* wurtzite polymorph of Al<sub>0.75</sub>Sc<sub>0.25</sub>N with As substituting for 4.17 of every 100 anions, stress-free, single Al<sub>36</sub>Sc<sub>12</sub>N<sub>46</sub>As<sub>2</sub> special quasirandom structure, collective polarization reversal through the hexagonal-BN-like intermediate: r2SCAN+rVV10 (remark: not checked against measurements) transition-state energy for polarization switching, relative to the initial polar state 206.6 meV per formula unit, total energy change on polarization reversal with the dopant configuration frozen 41.3 meV per formula unit, P<sub>s</sub> = ΔP/2 along the c axis 111.7 μC cm⁻²
* Y- and V-codoped o-ZrO<sub>2</sub> (Pca2₁), Y at 9.38% and V at 9.38% of the cation sublattice, zero stress, single Zr<sub>26</sub>Y<sub>3</sub>V<sub>3</sub>O<sub>64</sub> SQS, lowest-energy unconstrained switching path found, 32 f.u. reversed: r²SCAN (remark: not checked against measurements; the polar phase is strongly distorted; the path passes a structure below both polar states) transition-state energy for polarization switching, relative to the initial polar state 12.2 meV per formula unit
* polar orthorhombic (Pca21) ZrO2 with N on 3.12% of the anion sites and compensating vacancies on 1.56% of the O sites, (111) film at 0% biaxial strain, Zr32O61N2 cell, lowest unconstrained path found for polarization reversal in 32 formula units: r2SCAN+rVV10 (remark: not checked against measurements; its saddle is one of uniform reversal) transition-state energy for polarization switching, relative to the initial polar state 30.2 meV per formula unit
* ZnO (wurtzite), Co content 16.7% of cation sites, zero stress, single Zn<sub>40</sub>Co<sub>8</sub>O<sub>48</sub> SQS, lowest-energy unconstrained switching path found, 48 f.u. reversed: HSE06 on r2SCAN+rVV10 geometries (remark: not checked against measurements; a structure has almost no gap, so the k-mesh may be too coarse) transition-state energy for polarization switching, relative to the initial polar state 56.3 meV per formula unit
* Zn<sub>0.67</sub>Mg<sub>0.33</sub>O (wurtzite), Ca content 4.17% of cation sites, stress-free, single Zn<sub>30</sub>Mg<sub>16</sub>Ca<sub>2</sub>O<sub>48</sub> special quasirandom structure, collective polarization reversal through the hexagonal-BN-like intermediate: r2SCAN+rVV10 (remark: not checked against measurements) transition-state energy for polarization switching, relative to the initial polar state 46.0 meV per formula unit, total energy change on polarization reversal with the dopant configuration frozen 0.4 meV per formula unit, P<sub>s</sub> = ΔP/2 along the c axis 79.9 μC cm⁻²
* polar orthorhombic ZrO<sub>2</sub> (space group Pca2₁), (011)-oriented film at +1% biaxial strain, lowest unconstrained polarization-switching path found for 32 formula units: HSE06 on r2SCAN+rVV10 geometries (remark: not checked against measurements; the saddle is unconfirmed) transition-state energy for polarization switching, relative to the initial polar state 16.1 meV per formula unit
* polar orthorhombic (Pca21) Hf0.5Zr0.5O2 with uncompensated vacancies on 1.56% of the O sites, (111) film at -2% biaxial strain, one quasi-random Hf16Zr16O63 cell, uniform polarization reversal with the polar and spacer layers swapping roles: r2SCAN+rVV10 (remark: not checked against measurements) transition-state energy for polarization switching, relative to the initial polar state 47.7 meV per formula unit, total energy change on polarization reversal with the dopant configuration frozen 9.6 meV per formula unit, P<sub>s</sub> = ΔP/2 along the c axis 58.0 μC cm⁻², spontaneous polarization P<sub>s</sub> perpendicular to the film plane 34.7 μC cm⁻²
* polar orthorhombic (Pca21) ZrO2 with In on 6.25% of the cation sites and compensating vacancies on 1.56% of the O sites, (001) film at +2% biaxial strain, one quasi-random Zr30In2O63 cell, uniform polarization reversal with oxygen crossing the cation planes, through Pbcm: HSE06 on r2SCAN+rVV10 geometries (remark: not checked against measurements) transition-state energy for polarization switching, relative to the initial polar state 188.8 meV per formula unit